Computed values

Crystal; System; Functional; Remark; Result
OH-functionalized amorphous SiO2 at 4.1 OH/nm²; "etch step (*O)SiF3 + H2O(g) + H2O(g) → *OH + H2O(g) + SiF3(OH)(g) (H2O breaking the last Si-O back bond, with a second H2O as the proton's relay; once the site has reacted with 2 HF), at the silicon atom originally bound to fluorine at 1.56, 1.57 and 1.57 Å and to oxygen at 1.60 Å, with the 1.60 Å bond being cleaved, 1.45 nm² slab model"; HSE06-D3(BJ)//r²SCAN+rVV10 with a ωB97M-V cluster correction; "r2SCAN+rVV10 missed its lab check on barriers; one patch of a glass that a learned potential made; one site of one small amorphous model; the surface is metastable, as it has a lower form"; "activation barrier relative to the adsorbed reactants 0.77 eV; transition-state energy minus the sum of the isolated reactant energies -0.44 eV; E(TS) − E(adsorbed products) 0.29 eV; overall activation energy (maximum energy rise from any state to any later state, desorption included) 1.36 eV"
H-terminated Si(001)-(2×1) under −3.0% in-plane strain; "reaction Ge2H6(g) + H* → GeH3* + GeH4(g) (exchange with a surface group; the two bonds swap partners) at a surface Si atom, 2.22 nm² surface cell"; RPBE//r²SCAN+rVV10; "not checked against measurements; a lower path may exist"; "activation barrier relative to the adsorbed state 2.67 eV; ΔE‡ measured from the infinitely separated reactants 3.09 eV; reverse activation barrier measured from the adsorbed final state 2.85 eV; overall activation energy, largest rise from any state to a later one, with desorption included 3.09 eV"